Ba-doped polar orthorhombic ZrO2 (Pca2₁) with Ba on 3.12% of cation sites and charge-compensating vacancies on 1.56% of O sites, (001) film, -1% biaxial strain, Zr31BaO63 SQS cell, single domain, axis 1 = long axis, axis 3 ∥ P (fluorite reference) / r2SCAN+rVV10 (remark: not checked against measurements) / elastic constant C11: 392 GPa / elastic constant C22: 352 GPa / elastic constant C33: 363 GPa / elastic constant C23: 123 GPa / elastic constant C13: 118 GPa / elastic constant C12: 159 GPa
polar o-Hf0.5Zr0.5O2 co-doped on the cation sublattice with Sc (12.5%) and Ta (12.5%), unstressed, disorder represented by a single Hf12Zr12Sc4Ta4O64 quasirandom cell / r2SCAN+rVV10 / effective CN of Ta: 6.6 / average bond length l_av of Ta: 2.042 Å / effective CN of O: 3.4 / average bond length l_av of O: 2.121 Å